InAl4Sb5 in Imm2 was studied in HSE06 + SOC, where its undoped carriers of each sign (900 K) equals 1.1e+16 per cm³. Within r2SCAN + SOC, BeAlB in F-43m (remark: The undoped crystal's own electrons and holes change the coefficient by 10 μV/K or more up to 10²⁰ per cm³ at 300 K, up to 10²⁰ at 600 K and up to 10²⁰ at 900 K, and the second set's often at heavier doping and lower temperature too. Those values hang on the gap, and on giving electrons and holes the same relaxation time. r2SCAN can close a real gap. HSE06 gives these bands a gap of 0.24 eV) is found to have a undoped carriers of each sign (300 K) of 1.8e+19 per cm³, a undoped carriers of each sign (600 K) of 4.9e+19 per cm³ and a undoped carriers of each sign (900 K) of 9.1e+19 per cm³. Within HSE06 + SOC, La3WN5 in I4/mcm is found to have a undoped carriers of each sign (900 K) of 2.5e+16 per cm³. Within r2SCAN + SOC, CaBiO₃ in R3, #146 (remark: The undoped crystal's own electrons and holes change the coefficient by 10 μV/K or more up to 10¹⁹ per cm³ at 900 K, and the second set's often at heavier doping and lower temperature too. Those values hang on the gap, and on giving electrons and holes the same relaxation time. r2SCAN usually makes a gap too narrow. HSE06 gives these bands a gap of 1.66 eV) is found to have a undoped carriers of each sign (600 K) of 7.7e+15 per cm³ and a undoped carriers of each sign (900 K) of 5.1e+17 per cm³. Sb2SiTe4 in R-3m was studied in r2SCAN + SOC (remark: The undoped crystal's own electrons and holes change the coefficient by 10 μV/K or more up to 10¹⁸ per cm³ at 300 K, up to 10¹⁹ at 600 K and up to 10²⁰ at 900 K, and the second set's often at heavier doping and lower temperature too. Those values hang on the gap, and on giving electrons and holes the same relaxation time. r2SCAN usually makes a gap too narrow. HSE06 gives these bands a gap of 0.13 eV), where its undoped carriers of each sign (300 K) equals 1.1e+18 per cm³, its undoped carriers of each sign (600 K) equals 1.3e+19 per cm³ and its undoped carriers of each sign (900 K) equals 4.6e+19 per cm³. Within HSE06 + SOC, In3AlSb4 in I-42m is found to have a undoped carriers of each sign (600 K) of 9e+15 per cm³ and a undoped carriers of each sign (900 K) of 1.7e+17 per cm³. BaCuAs in P63/mmc was studied in r2SCAN + SOC (remark: The undoped crystal's own electrons and holes change the coefficient by 10 μV/K or more up to 10²⁰ per cm³ at 300 K, up to 10²⁰ at 600 K and up to 10²⁰ at 900 K, and the second set's often at heavier doping and lower temperature too. Those values, of which some even have their sign reversed, hang on the overlap, and on giving electrons and holes the same relaxation time. r2SCAN can close a real gap. HSE06 gives these bands a gap of 0.10 eV), where its undoped carriers of each sign (300 K) equals 9.2e+19 per cm³, its undoped carriers of each sign (600 K) equals 1.2e+20 per cm³ and its undoped carriers of each sign (900 K) equals 1.7e+20 per cm³. YAgSeS in P2₁, #4 was studied in r2SCAN + SOC, where its undoped carriers of each sign (900 K) equals 7e+15 per cm³. Within r2SCAN + SOC, Bi₄MgO₈ in P1̄, #2 (remark: The undoped crystal's own electrons and holes change the coefficient by 10 μV/K or more up to 10¹⁹ per cm³ at 900 K, and the second set's often at heavier doping and lower temperature too. Those values hang on the gap, and on giving electrons and holes the same relaxation time. r2SCAN usually makes a gap too narrow. HSE06 gives these bands a gap of 1.68 eV) is found to have a undoped carriers of each sign (600 K) of 7.4e+15 per cm³ and a undoped carriers of each sign (900 K) of 4.9e+17 per cm³. CdGa₄As₄S in R3m, #160 was studied in HSE06 + SOC, where its undoped carriers of each sign (600 K) equals 7.8e+13 per cm³ and its undoped carriers of each sign (900 K) equals 7.3e+15 per cm³. rhombohedral AgBiSe2 in R-3m was studied in HSE06 + SOC, where its undoped carriers of each sign (300 K) equals 8.1e+15 per cm³, its undoped carriers of each sign (600 K) equals 1.2e+18 per cm³ and its undoped carriers of each sign (900 K) equals 9.3e+18 per cm³. Within r2SCAN + SOC, CuBO2 in I-42d (remark: The undoped crystal's own electrons and holes change the coefficient by 10 μV/K or more up to 10¹⁹ per cm³ at 900 K, and the second set's often at heavier doping and lower temperature too. Those values, of which some even have their sign reversed, hang on the gap, and on giving electrons and holes the same relaxation time. r2SCAN usually makes a gap too narrow. HSE06 gives these bands a gap of 2.85 eV; The holes are so heavy that they may hop rather than move in bands, which the calculation assumes) is found to have a undoped carriers of each sign (900 K) of 6.4e+17 per cm³. Within r2SCAN + SOC, MgHfPt2Sb2 in I-42d (remark: The undoped crystal's own electrons and holes change the coefficient by 10 μV/K or more up to 10¹⁹ per cm³ at 300 K, up to 10¹⁹ at 600 K and up to 10²⁰ at 900 K, and the second set's often at heavier doping and lower temperature too. Those values hang on the gap, and on giving electrons and holes the same relaxation time. HSE06 gives these bands a gap of 0.07 eV) is found to have a undoped carriers of each sign (300 K) of 1e+18 per cm³, a undoped carriers of each sign (600 K) of 5.9e+18 per cm³ and a undoped carriers of each sign (900 K) of 1.7e+19 per cm³. Within HSE06 + SOC, Cu₂InGaSe₄ in I4̄2m, #121 is found to have a undoped carriers of each sign (600 K) of 6.4e+15 per cm³ and a undoped carriers of each sign (900 K) of 1.8e+17 per cm³. Mg₂HgTe₃ in Cc, #9 was studied in HSE06 + SOC, where its undoped carriers of each sign (900 K) equals 3.7e+14 per cm³. As₅Te₇I in Cm, #8 was studied in HSE06 + SOC, where its undoped carriers of each sign (300 K) equals 3.7e+14 per cm³, its undoped carriers of each sign (600 K) equals 3.7e+17 per cm³ and its undoped carriers of each sign (900 K) equals 4.8e+18 per cm³. Y₄TiO₄Se₄ in C2/m, #12 was studied in HSE06 + SOC, where its undoped carriers of each sign (600 K) equals 1.8e+15 per cm³ and its undoped carriers of each sign (900 K) equals 1.7e+17 per cm³. Within HSE06 + SOC, Cu₂ZnSiTe₃S in Cm, #8 is found to have a undoped carriers of each sign (600 K) of 9e+14 per cm³ and a undoped carriers of each sign (900 K) of 5.7e+16 per cm³. Bi₅CuS₈ in C2, #5 was studied in r2SCAN + SOC (remark: The undoped crystal's own electrons and holes change the coefficient by 10 μV/K or more up to 10²⁰ per cm³ at 300 K, up to 10²⁰ at 600 K and up to 10²¹ at 900 K, and the second set's often at heavier doping and lower temperature too. Those values, of which some even have their sign reversed, hang on the overlap, and on giving electrons and holes the same relaxation time. r2SCAN can close a real gap. HSE06 gives these bands a gap of 0.32 eV), where its undoped carriers of each sign (300 K) equals 1.9e+19 per cm³, its undoped carriers of each sign (600 K) equals 5.1e+19 per cm³ and its undoped carriers of each sign (900 K) equals 9.2e+19 per cm³. CaCdGe in P6̄2m, #189 was studied in r2SCAN + SOC (remark: The undoped crystal's own electrons and holes change the coefficient by 10 μV/K or more up to 10²⁰ per cm³ at 300 K, up to 10²⁰ at 600 K and up to 10²⁰ at 900 K, and the second set's often at heavier doping and lower temperature too. Those values, of which some even have their sign reversed, hang on the overlap, and on giving electrons and holes the same relaxation time. r2SCAN can close a real gap. HSE06 gives these bands no gap), where its undoped carriers of each sign (300 K) equals 6.4e+19 per cm³, its undoped carriers of each sign (600 K) equals 9.7e+19 per cm³ and its undoped carriers of each sign (900 K) equals 1.5e+20 per cm³. Ag₂HgSiO₄ in Fmm2, #42 was studied in r2SCAN + SOC (remark: The undoped crystal's own electrons and holes change the coefficient by 10 μV/K or more up to 10²⁰ per cm³ at 300 K, up to 10²¹ at 600 K and up to 10²¹ at 900 K, and the second set's often at heavier doping and lower temperature too. Those values, of which some even have their sign reversed, hang on the gap, and on giving electrons and holes the same relaxation time. r2SCAN usually makes a gap too narrow. HSE06 gives these bands a gap of 1.09 eV), where its undoped carriers of each sign (300 K) equals 8.2e+18 per cm³, its undoped carriers of each sign (600 K) equals 3.9e+19 per cm³ and its undoped carriers of each sign (900 K) equals 9.1e+19 per cm³. Within HSE06 + SOC, As₂Te₂S in P1̄, #2 is found to have a undoped carriers of each sign (600 K) of 6.1e+16 per cm³ and a undoped carriers of each sign (900 K) of 1.4e+18 per cm³. 3R-WSe₂ in R3m, #160 was studied in r2SCAN + SOC (remark: The undoped crystal's own electrons and holes change the coefficient by 10 μV/K or more up to 10¹⁸ per cm³ at 900 K, and the second set's often at heavier doping and lower temperature too. Those values hang on the gap, and on giving electrons and holes the same relaxation time. r2SCAN usually makes a gap too narrow. HSE06 gives these bands a gap of 1.36 eV), where its undoped carriers of each sign (600 K) equals 3.6e+15 per cm³ and its undoped carriers of each sign (900 K) equals 2.2e+17 per cm³. Mo2Se3S in P3m1 was studied in r2SCAN + SOC (remark: The undoped crystal's own electrons and holes change the coefficient by 10 μV/K or more up to 10¹⁹ per cm³ at 900 K, and the second set's often at heavier doping and lower temperature too. Those values hang on the gap, and on giving electrons and holes the same relaxation time. r2SCAN usually makes a gap too narrow. HSE06 gives these bands a gap of 1.19 eV), where its undoped carriers of each sign (600 K) equals 3.4e+16 per cm³ and its undoped carriers of each sign (900 K) equals 1e+18 per cm³. Within HSE06 + SOC, AgZnGaSe₃ in Cm, #8 is found to have a undoped carriers of each sign (900 K) of 3e+16 per cm³. Within r2SCAN + SOC, Hg2CdS3 in Cc (remark: The undoped crystal's own electrons and holes change the coefficient by 10 μV/K or more up to 10¹⁹ per cm³ at 600 K and up to 10¹⁹ at 900 K, and the second set's often at heavier doping and lower temperature too. Those values, of which some even have their sign reversed, hang on the gap, and on giving electrons and holes the same relaxation time. r2SCAN usually makes a gap too narrow. HSE06 gives these bands a gap of 0.94 eV) is found to have a undoped carriers of each sign (300 K) of 5.3e+15 per cm³, a undoped carriers of each sign (600 K) of 4.6e+17 per cm³ and a undoped carriers of each sign (900 K) of 2.8e+18 per cm³. Ag₂Mo₂O₇ in P1̄, #2 was studied in r2SCAN + SOC, where its undoped carriers of each sign (900 K) equals 4e+15 per cm³. Within r2SCAN + SOC, LaCuSi in P6₃/mmc, #194 (remark: The undoped crystal's own electrons and holes change the coefficient by 10 μV/K or more up to 10²¹ per cm³ at 300 K, up to 10²¹ at 600 K and up to 10²¹ at 900 K, and the second set's often at heavier doping and lower temperature too. Those values, of which some even have their sign reversed, hang on the overlap, and on giving electrons and holes the same relaxation time. r2SCAN can close a real gap. HSE06 gives these bands no gap) is found to have a undoped carriers of each sign (300 K) of 1.1e+21 per cm³, a undoped carriers of each sign (600 K) of 1.2e+21 per cm³ and a undoped carriers of each sign (900 K) of 1.4e+21 per cm³. Within r2SCAN + SOC, LaCuOSe in P4/nmm is found to have a undoped carriers of each sign (900 K) of 1.7e+15 per cm³. Within r2SCAN + SOC, KCuZrSe₃ in Cmcm, #63 (remark: The undoped crystal's own electrons and holes change the coefficient by 10 μV/K or more up to 10¹⁹ per cm³ at 600 K and up to 10¹⁹ at 900 K, and the second set's often at heavier doping and lower temperature too. Those values hang on the gap, and on giving electrons and holes the same relaxation time. r2SCAN usually makes a gap too narrow. HSE06 gives these bands a gap of 0.96 eV) is found to have a undoped carriers of each sign (300 K) of 3.3e+15 per cm³, a undoped carriers of each sign (600 K) of 1.1e+18 per cm³ and a undoped carriers of each sign (900 K) of 1e+19 per cm³. Within HSE06 + SOC, Bi3AsS6 in Cmc21 is found to have a undoped carriers of each sign (900 K) of 1.1e+17 per cm³. YbMg₂Sb₂ in P3̄m1, #164 was studied in r2SCAN + SOC (remark: The undoped crystal's own electrons and holes change the coefficient by 10 μV/K or more up to 10²¹ per cm³ at 300 K, up to 10²¹ at 600 K and up to 10²¹ at 900 K, and the second set's often at heavier doping and lower temperature too. Those values, of which some even have their sign reversed, hang on the overlap, and on giving electrons and holes the same relaxation time. r2SCAN can close a real gap. HSE06 gives these bands a gap of 0.65 eV; The holes are so heavy that they may hop rather than move in bands, which the calculation assumes), where its undoped carriers of each sign (300 K) equals 3.8e+20 per cm³, its undoped carriers of each sign (600 K) equals 7.7e+20 per cm³ and its undoped carriers of each sign (900 K) equals 1.2e+21 per cm³.